According to r²SCAN, RbSr(CO3)F in P-6m2 (remark: signs depend on the cell's orientation) has a piezoelectric coefficient e22 of -0.06 C/m². According to r²SCAN, orthorhombic AuK2CsO2 in Pnma, orthorhombic has an Au a-axis RMS displacement at 298 K of 0.118 angstrom, an RMS atomic displacement (Au, b axis, 298 K) of 0.119 angstrom, a √⟨u_c²⟩ of Au at 298 K of 0.129 angstrom, an O a-axis RMS displacement at 298 K of 0.140 angstrom, an RMS atomic displacement (O, b axis, 298 K) of 0.160 angstrom and a √⟨u_c²⟩ of O at 298 K of 0.147 angstrom. According to r2SCAN+rVV10, Sr4BiPO in I4mm has a Sr RMS displacement per axis at 298 K of 0.121 angstrom, a Bi RMS displacement per axis at 298 K of 0.098 angstrom, a P RMS displacement per axis at 298 K of 0.108 angstrom and an O RMS displacement per axis at 298 K of 0.095 angstrom. According to r2SCAN + SOC, holes in orthorhombic ZnBa2As2 in Ibam, orthorhombic (remark: The undoped crystal's own electrons and holes change the coefficient by 10 μV/K or more up to 10¹⁹ per cm³ at 900 K, and the second set's often at heavier doping and lower temperature too. Those values hang on the gap, and on giving electrons and holes the same relaxation time. r2SCAN usually makes a gap too narrow. HSE06 gives these bands a gap of 1.11 eV) has a Seebeck coefficient at 300 K and a carrier concentration of 1e+18 cm⁻³ of 622 μV K⁻¹, a Seebeck coefficient at 300 K and a carrier concentration of 1e+19 cm⁻³ of 425 μV K⁻¹, a Seebeck coefficient at 300 K and a carrier concentration of 1e+20 cm⁻³ of 238 μV K⁻¹ and a Seebeck coefficient at 300 K and a carrier concentration of 1e+21 cm⁻³ of 71 μV K⁻¹.